Simulation summary

With HISS+SOC, we obtain for the (100) facet of AgLaSrSe3 (#11) (7.6 Å thick) a theoretical E_gap of 2.31 eV. Calculations on PdTi3Pt4Si2Ge2 (#107) with MVS yield a theoretical E_gap of 0.00 eV. With PBEsol+DMFT, we obtain for a (100)-oriented slab of IrFe3 (thickness ≈ 8 Å, indexed as {0001} in the underlying hexagonal cell) a theoretical E_gap of 0.00 eV. Calculations on the (010) surface of Pb3TeO4I2 (Amm2) (5.7 Å film) with HISS+SOC yield a theoretical E_gap of 2.97 eV. Calculations on the (100) facet of InNb8 (#139) (19.7 Å thick) with HSEsol yield a theoretical E_gap of 0.00 eV. With r²SCAN, we obtain for the (100) surface of CaAu4Cd2 (I4/mmm) (3.5 Å film) a theoretical E_gap of 0.00 eV. With r²SCAN, we obtain for the (110) facet of Al5Ni2Rh2Ir (#123) (4.2 Å thick) a theoretical E_gap of 0.00 eV. Calculations on a (110)-oriented slab of AgAuMg2 (about 9 Å thick, with copper in place of the outermost silver) with HSEsol yield a theoretical E_gap of 0.00 eV. Calculations on the (100) facet of W3Ta2Si10 (#12) (12.5 Å thick) with WC yield a theoretical E_gap of 0.00 eV. With r2SCAN+D3(BJ)-ATM, we obtain for Mg3RuRh2Sn3 (P-62m) a theoretical E_gap of 0.00 eV. Calculations on the (11-20) facet of ZrMgO3 (#148) (5.3 Å thick) with HSE06 yield a theoretical E_gap of 5.58 eV. Calculations on Cd2Zn3HgS3Se3 (Cm) with SOGGA11-X yield a theoretical E_gap of 3.50 eV. Calculations on a (001)-oriented slab of PtCo (about 7 Å thick, with rhodium in place of the outermost platinum) with LDA yield a theoretical E_gap of 0.00 eV. With HLE17, we obtain for the (100) facet of AlIn4PSb4 (#44) (8.9 Å thick) a theoretical E_gap of 1.25 eV. With HSE06+D3(BJ), we obtain for BiZnMg (#12) a theoretical E_gap of 0.00 eV. With rev-vdW-DF2, we obtain for a (100)-oriented slab of GaInPd2Ca (slab thickness of about 9 Å, indexed in the ordered cell, Ga atoms nearest the surface replaced with Al) a theoretical E_gap of 0.00 eV. Calculations on SnCd4S4Se (#160) with HSE06 (remark: doubtful) yield a theoretical E_gap of 0.24 eV. Calculations on ZrS2 (#166) with HSE06+D3 yield a theoretical E_gap of 1.74 eV. Experiment gives ZrS2 (P-3m1) a band gap of 1.82 eV. With HSE06+D3(BJ), we obtain for Ga3Bi2SbSe6Te3 (P31m) a theoretical E_gap of 0.00 eV. With HSE06, we obtain for the (010) surface of MgCd2ZnO4 (C2/m) (4.7 Å film) a theoretical E_gap of 0.59 eV. With PBEsol, we obtain for the (10-10) surface of ScPdP (P-62m) (17.0 Å film) a theoretical E_gap of 0.00 eV. Calculations on the (100) facet of Al2GaInO6 (#15) (8.0 Å thick) with rMS-RPBEl yield a theoretical E_gap of 2.55 eV. Calculations on Pb2Na2S3 (#12) with r2SCAN+SOC yield a theoretical E_gap of 1.22 eV. With rMS-RPBEl, we obtain for Hf4S (P2/c) a theoretical E_gap of 0.00 eV. Calculations on Bi2Si3S9 (#176) with HSE06 yield a theoretical E_gap of 2.83 eV. With HSE06, we obtain for the (010) facet of Zn2MgTe3 (#9) (6.6 Å thick) a theoretical E_gap of 2.65 eV. Calculations on the (100) facet of Pd5Rh (#65) (7.7 Å thick) with PBEsol yield a theoretical E_gap of 0.00 eV. Calculations on the (11-20) facet of TbLiSe2 (#166) (4.0 Å thick) with r²SCAN yield a theoretical E_gap of 1.24 eV. Calculations on GaRhSr (#129) with HSE06 yield a theoretical E_gap of 0.00 eV. Calculations on the (100) surface of ZrAg5 (C2/m) (13.1 Å film) with HSE06 yield a theoretical E_gap of 0.00 eV. With GW (G₀W₀@PBE), we obtain for RbBr (#160) a theoretical E_gap of 6.49 eV. In the lab, RbBr (Fm-3m) shows a band gap of 7.7 eV (single crystal). Calculations on the (100) surface of FrK2CrO4 (I-42m) (12.7 Å film) with HSE06 yield a theoretical E_gap of 2.06 eV.